Computed values

Task: estimate the a mean-field microkinetic model on optB88-vdW//rev-vdW-DF2 (worse than guessing on published processes) result for thermal ALD of Rh on Rh(111) from Rh(acac)3, then H2 (doses: 10 Pa for 2 s then 100 Pa for 10 s, with 5 s purges, acac: acetylacetonate) (remark: this model missed its lab check; the model has no sink for the precursor's carbon, so any that stays limits growth; self-limited growth).
Answer: net growth per cycle of rhodium at a deposition temperature of 200 °C 0.73 atoms/nm², net growth per cycle of rhodium at a deposition temperature of 300 °C 0.78 atoms/nm² and net growth per cycle of rhodium at a deposition temperature of 400 °C 0.58 atoms/nm²

Task: estimate the a mean-field microkinetic model on rev-vdW-DF2 (worse than guessing on published processes) result for thermal ALD of RhSi on Si-terminated MnP-type RhSi(011) (axes b < a < c) from RhCp(CO)2, then SiH4 (doses: 10 Pa for 2 s then 100 Pa for 10 s, with 5 s purges) (remark: this model missed its lab check; the model has no sink for the precursor's carbon, so any that stays limits growth; no growth of RhSi, with solid SiC favoured; that may be false, as this functional puts deposition too far uphill).
Answer: net growth per cycle of rhodium at a deposition temperature of 100 °C 0.00 atoms/nm², net growth per cycle of silicon at a deposition temperature of 100 °C 0.00 atoms/nm², net growth per cycle of rhodium at a deposition temperature of 200 °C 0.00 atoms/nm² and net growth per cycle of silicon at a deposition temperature of 200 °C 0.00 atoms/nm²